InNb6Ru (Pm-3), Au-for-Ru substitution, substituted fraction x = 1/4; LDA; DOS near E_F (about ±0.4 eV): 0.931 states/eV per atom
AlFe5Ga2 (I4/mmm), Sn-for-Ga substitution, 12.5% Sn-doped; r²SCAN (remark: doubtful: the result may owe much to the strain of another method's geometry); DOS near E_F (about ±0.4 eV): 0.840 states/eV per atom; spin polarization ratio near the Fermi energy: -53.26 %; net spin magnetic moment per cell: 43.01 μB; largest on-site spin moment: 2.607 μB